Relaxed structures from a DFT study of Bi on Ge's site next to Ga on Ge's site in Ge (Fd-3m); at the measured lattice

They can include metastable forms, forms that only their symmetry keeps from distorting, and reference structures, such as a clean host or a free molecule. Many lattices were held, and may come from another functional. Learned potentials proposed many of the starting structures, and made any amorphous part.

A supercell with the defect (1 Bi, 1 Ga and 214 Ge atoms), relaxed in r2SCAN:
216
Lattice="-16.9712 0.0001 0 -0.0001 16.9732 0 0 0 -16.9735" pbc="T T T"
Ge -10.603 0.708 -16.262
Ge -4.965 0.707 -16.25
Ge -7.788 3.543 -16.263
Ge -2.122 3.542 -16.266
Ge -13.413 3.559 -16.262
Ge -16.264 6.369 -16.262
Ge -10.604 6.368 -16.262
Ge -4.953 6.367 -16.264
Ge -13.428 9.184 -16.263
Ge -7.791 9.181 -16.264
Ge -2.126 9.195 -16.261
Ge -10.605 12.019 -16.264
Ge -4.975 11.998 -16.281
Ge -7.778 14.847 -16.261
Ge -13.43 14.851 -16.266
Ge -16.145 0.827 -16.165
Ge -16.265 12.008 -16.25
Ga -2.305 14.668 -16.082
Ge -6.375 2.133 -14.853
Ge -14.838 10.597 -14.852
Ge -3.536 10.617 -14.852
Ge -6.355 13.437 -14.852
Ge -12.015 2.124 -14.849
Ge -0.719 2.15 -14.813
Ge -14.847 4.957 -14.849
Ge -9.195 4.956 -14.849
Ge -3.539 4.953 -14.849
Ge -12.015 7.778 -14.849
Ge -6.364 7.781 -14.849
Ge -0.708 7.783 -14.85
Ge -9.191 10.608 -14.849
Ge -12.019 13.434 -14.849
Ge -0.695 13.406 -14.821
Ge -14.821 16.254 -14.813
Ge -9.189 16.265 -14.85
Ge -3.567 16.279 -14.821
Ge -13.417 0.708 -13.417
Ge -7.781 0.708 -13.432
Ge -2.138 0.707 -13.423
Ge -10.606 3.538 -13.432
Ge -4.954 3.535 -13.434
Ge -16.263 3.555 -13.417
Ge -13.433 6.366 -13.432
Ge -7.779 6.365 -13.434
Ge -2.123 6.367 -13.434
Ge -16.264 9.192 -13.432
Ge -10.607 9.194 -13.434
Ge -4.949 9.197 -13.439
Ge -13.436 12.019 -13.434
Ge -7.775 12.024 -13.438
Ge -2.107 11.998 -13.413
Ge -16.265 14.835 -13.423
Ge -10.605 14.85 -13.434
Ge -4.974 14.866 -13.413
Ge -14.848 2.123 -12.018
Ge -9.192 2.124 -12.022
Ge -3.535 2.133 -12.012
Ge -12.02 4.952 -12.021
Ge -6.365 4.952 -12.022
Ge -0.709 4.963 -12.01
Ge -14.848 7.78 -12.022
Ge -9.191 7.781 -12.022
Ge -3.538 7.781 -12.023
Ge -12.019 10.608 -12.022
Ge -6.363 10.61 -12.024
Ge -0.709 10.588 -12.002
Ge -14.838 13.438 -12.012
Ge -9.191 13.435 -12.023
Ge -3.536 13.437 -12.032
Ge -12.009 16.265 -12.01
Ge -6.385 16.264 -12.003
Ge -0.709 16.265 -12.022
Ge -16.267 0.705 -10.607
Ge -10.602 0.709 -10.601
Ge -4.955 0.707 -10.606
Ge -13.435 3.537 -10.605
Ge -7.78 3.536 -10.607
Ge -2.125 3.543 -10.599
Ge -16.263 6.37 -10.601
Ge -10.607 6.365 -10.607
Ge -4.953 6.365 -10.608
Ge -13.435 9.193 -10.607
Ge -7.778 9.194 -10.609
Ge -2.124 9.181 -10.596
Ge -16.264 12.017 -10.606
Ge -10.607 12.02 -10.608
Ge -4.949 12.024 -10.612
Ge -13.428 14.848 -10.599
Ge -7.791 14.849 -10.596
Ge -2.126 14.847 -10.609
Ge -12.019 2.124 -9.195
Ge -6.365 2.124 -9.194
Ge -0.706 2.124 -9.195
Ge -14.847 4.953 -9.195
Ge -9.192 4.952 -9.195
Ge -3.539 4.956 -9.192
Ge -12.02 7.78 -9.195
Ge -6.365 7.781 -9.195
Ge -0.707 7.775 -9.19
Ge -14.848 10.607 -9.195
Ge -9.191 10.608 -9.195
Ge -3.538 10.608 -9.196
Ge -12.016 13.434 -9.192
Ge -6.364 13.435 -9.196
Ge -0.708 13.435 -9.197
Ge -14.848 16.267 -9.195
Ge -9.197 16.266 -9.19
Ge -3.538 16.265 -9.197
Ge -13.434 0.706 -7.782
Ge -7.786 0.709 -7.784
Ge -2.126 0.708 -7.783
Ge -16.265 3.538 -7.782
Ge -10.608 3.537 -7.779
Ge -4.955 3.538 -7.781
Ge -13.435 6.364 -7.779
Ge -7.78 6.365 -7.78
Ge -2.126 6.368 -7.783
Ge -16.263 9.187 -7.785
Ge -10.607 9.192 -7.78
Ge -4.953 9.194 -7.78
Ge -13.434 12.018 -7.781
Ge -7.779 12.02 -7.78
Ge -2.123 12.019 -7.781
Ge -16.264 14.847 -7.784
Ge -10.604 14.848 -7.783
Ge -4.954 14.85 -7.781
Ge -14.845 2.126 -6.371
Ge -9.192 2.124 -6.367
Ge -3.539 2.124 -6.371
Ge -12.019 4.952 -6.367
Ge -6.366 4.952 -6.366
Ge -0.706 4.963 -6.378
Ge -14.847 7.78 -6.367
Ge -9.192 7.78 -6.367
Ge -3.539 7.777 -6.371
Ge -12.02 10.607 -6.366
Ge -6.365 10.608 -6.367
Ge -0.709 10.596 -6.378
Ge -14.847 13.434 -6.371
Ge -9.195 13.434 -6.371
Ge -3.539 13.434 -6.368
Ge -12.008 16.267 -6.378
Ge -6.377 16.264 -6.378
Ge -0.709 16.264 -6.375
Ge -16.266 0.706 -4.966
Ge -10.605 0.706 -4.952
Ge -4.971 0.708 -4.969
Ge -13.435 3.536 -4.951
Ge -7.782 3.537 -4.952
Ge -2.126 3.558 -4.973
Ge -16.265 6.367 -4.952
Ge -10.608 6.364 -4.951
Ge -4.955 6.366 -4.953
Ge -13.435 9.191 -4.952
Ge -7.78 9.193 -4.951
Ge -2.125 9.184 -4.958
Ge -16.263 12.002 -4.969
Ge -10.606 12.018 -4.953
Ge -4.954 12.019 -4.95
Ge -13.413 14.847 -4.973
Ge -7.788 14.848 -4.958
Ge -2.122 14.851 -4.956
Ge -0.693 2.162 -3.576
Ge -0.719 13.399 -3.565
Ge -14.809 16.281 -3.577
Ge -3.574 16.254 -3.565
Ge -12.015 2.126 -3.541
Ge -6.37 2.123 -3.538
Ge -14.845 4.957 -3.541
Ge -9.192 4.953 -3.539
Ge -3.539 4.957 -3.539
Ge -12.019 7.78 -3.539
Ge -6.365 7.78 -3.539
Ge -0.707 7.781 -3.538
Ge -14.848 10.603 -3.538
Ge -9.192 10.607 -3.539
Ge -3.535 10.597 -3.548
Ge -12.015 13.434 -3.539
Ge -6.375 13.438 -3.548
Ge -9.192 16.267 -3.538
Ge -2.223 0.826 -2.241
Ge -16.145 14.75 -2.241
Ge -13.42 0.706 -2.12
Ge -7.78 0.705 -2.119
Ge -10.605 3.538 -2.121
Ge -16.266 3.551 -2.12
Ge -4.971 3.555 -2.123
Ge -13.434 6.367 -2.121
Ge -7.786 6.37 -2.123
Ge -2.126 6.369 -2.122
Ge -16.267 9.193 -2.119
Ge -10.602 9.187 -2.123
Ge -4.955 9.192 -2.122
Ge -13.417 12.002 -2.123
Ge -7.781 12.017 -2.122
Ge -2.138 12.008 -2.121
Ge -10.603 14.847 -2.122
Ge -4.965 14.835 -2.121
Ge -9.192 2.124 -0.708
Ge -14.809 2.162 -0.722
Ge -3.574 2.15 -0.695
Ge -12.008 4.964 -0.709
Ge -6.377 4.963 -0.706
Ge -0.709 4.961 -0.705
Ge -14.848 7.781 -0.708
Ge -9.197 7.775 -0.707
Ge -3.538 7.783 -0.706
Ge -12.009 10.596 -0.706
Ge -6.385 10.588 -0.705
Ge -0.709 10.608 -0.706
Ge -14.821 13.399 -0.695
Ge -9.189 13.435 -0.706
Ge -3.567 13.406 -0.719
Bi -0.76 16.213 -0.655
Ge -12.011 16.264 -0.705
Ge -6.365 16.265 -0.706
